{"compound": "AlOI", "space_group": "Pmmn", "method": "r²SCAN", "conduction-band density of states effective mass [m_e]": 1.68, "smallest principal value of the conduction-band effective mass tensor [m_e]": 0.43, "m*e along the heaviest axis [m_e]": 3.81, "energy separation to the next conduction band at the CBM [eV]": 0.73, "hole density-of-states effective mass [m_e]": 2.51, "hole effective mass in the lightest direction [m_e]": 0.25}
{"compound": "AuScHCl", "space_group": "Cmc21", "method": "r2SCAN+rVV10", "V/N [A^3/atom]": 16}